Computed values

| Compound | Symmetry | System | Method | Result |
|---|---|---|---|---|
| ScZr2N3 | Immm | - | linear response in r2SCAN | electron-phonon coupling λ in r2SCAN 0.51 |
| η-Mn<sub>3</sub>N<sub>2</sub> | - | - | r²SCAN | volume 10.6 Å³ per atom |
| Cd6PdO8 | Fm-3m | (210) surface | r²SCAN | surface energy 1.31 J/m² |
| LiSc4Al3 | R-3m | - | isotropic Eliashberg theory in r2SCAN | superconducting temperature by isotropic Eliashberg theory 0.0 K |
| ErCu2Ga2 | P4/nmm | - | r²SCAN | volume 16.5 Å³ per atom |
| HfBr | R-3m | - | r2SCAN+D4 | formation energy -1.11 eV per atom |
| Y<sub>4</sub>TeSe<sub>3</sub> | P6<sub>3</sub>/mmc | - | r2SCAN, from the Fermi surface | mean plasma frequency 2.66 eV |
| SnAsN<sub>3</sub> | P2<sub>1</sub> | - | Boltzmann equation in the hybrid HSE06 | share of the lattice thermal conductivity that is tunnelling between modes at 300 K by the Boltzmann equation in HSE06 0.88 %; ratio of the best direction's lattice thermal conductivity to the worst's at 300 K by the Boltzmann equation in HSE06 1.24; lattice thermal conductivity in its worst direction at 300 K by the Boltzmann equation in HSE06 9.74 W/(m K); mean width of the phonons, as a share of their frequency, at 300 K by the Boltzmann equation in HSE06 1.10 %; mean lattice thermal conductivity in HSE06 at 300 K 11.3 W/(m K) |
| Zr3Sn4Sb2 | C2 | - | Meep, on r2SCAN | wire-grid extinction ratio at 365 nm 34.2 dB; wire-grid transmittance at 365 nm 66 % |
| ZnHgTeSe | R3m | - | HSE06 with spin-orbit coupling | excess of the least direct gap over the band gap by HSE06 with spin-orbit coupling 0.00 eV; narrowing of HSE06's band gap by spin-orbit coupling 0.23 eV |
| Bi<sub>2</sub>Ba<sub>5</sub>O<sub>2</sub> | P4/mmm | - | r²SCAN | formation energy -1.90 eV per atom |
| Sn<sub>7</sub>Co<sub>2</sub>Th<sub>3</sub> | Cmmm | - | r²SCAN | volume 23.8 Å³ per atom |